Calculations on polar o-Hf0.5Zr0.5O2 with 12.5% of the cations replaced by Ho and 3.12% of the O sites left vacant as compensation (fully relaxed, one Hf14Zr14Ho4O62 SQS, uniform switching through the tetragonal P4_2/nmc structure) with HSE06 on r²SCAN+rVV10 geometries (remark: not checked against measurements; the reversed state isn't stable) yield a barrier to reach the tetragonal phase of 21.6 meV per formula unit.